Calculated properties

We ran r²SCAN on the (100) surface of TiTa2NbC4 (I-4m2) (4.4 Å film) and found that its electron work function is 3.26 eV.
We ran PBEsol on Al2GeO5 (Cmcm) and found that its electron effective mass m* is 0.43 m0.
When Rh_Sn in Cu₂ZnSnS₄ (I4̄2m) (substituted fraction x = 1/5) is calculated with r2SCAN+rVV10, the energy of substitution is 1.44 eV.
When the (110) surface plane of Mg₄ScZn₅ (P4/mmm) (9.2-Å-thick slab) is calculated with PBEsol, the density of states N(E) averaged over approximately EF ± 0.2 eV is 0.479 states/eV per atom.
We ran r²SCAN on P_Si (site 2 of 3) in ordered Ge₀.₁₂₅Si₀.₈₇₅ (I4̄2m) (substituted fraction x = 1/28) and found that its energy of substitution is 0.29 eV.
We ran r²SCAN on HfZn₃Al₂Ga (C2/m) and found that its average volume per atom is 17.8 Å³ per atom.
When Ta₅Mo₄ (P3̄m1) is calculated with HSE06, the density of states N(E) averaged over approximately EF ± 0.4 eV is 0.681 states/eV per atom.
We ran r²SCAN on V_N⁰ (site 1 of 3) in Hf₃CN₂ (P4/mmm) (48-atom simulation cell) and found that its mean outward NN displacement Δr around the defect is 0.040 Å and its maximum atomic displacement in the host lattice is 0.081 Å.
When Si_Ge in clinoenstatite-type MgGeO₃ (substituted fraction x = 1/8) is calculated with PBEsol+D3 (remark: doubtful: it includes the strain energy of another functional's geometry), the energy of substitution is -3.43 eV.
When In substituting for Pd (next to 4 Ag, 2 Nb and 6 Pd) in NbPd5Ag2 (I4/mmm) (1 in 20) is calculated with r2SCAN+D3(BJ)-ATM, the energy of substitution is -0.12 eV.
We ran HISS on the (010) surface plane of Cd₂OS (Cm) (5.8-Å-thick slab) (remark: doubtful: it includes the strain energy of another functional's geometry) and found that its γ_surf is 0.56 J/m^2.
We ran PBEsol on the (001) surface plane of Pt₂Pd₄In (C2/m) (12.5-Å-thick slab) and found that its density of states N(E) averaged over approximately EF ± 0.2 eV is 0.984 states/eV per atom.